Computed values

CH3CCHC(CH3)O adsorbate on Al/Cu-terminated η2-CuAl(001) slab (axes b < c < a); rev-vdW-DF2; shortest C–Al bond length between adsorbate and surface: 1.97 Å; shortest C–Cu bond length between adsorbate and surface: 2.17 Å; shortest O–Al bond length between adsorbate and surface: 1.83 Å; longest C-C bond length in the adsorbate: 1.53 Å; C–O bond distance in the adsorbate: 1.30 Å